Simulation summary

Ti2N2ClBr [No. 25], +1.5% biaxial strain in the (001) plane; PBE+D3(BJ); energy relative to the unstrained cell: 5.548 meV/atom; mean in-plane stress, positive in tension: 3.439 GPa
MgAl [No. 227]; EAM (force field); volume: 19 Å³/atom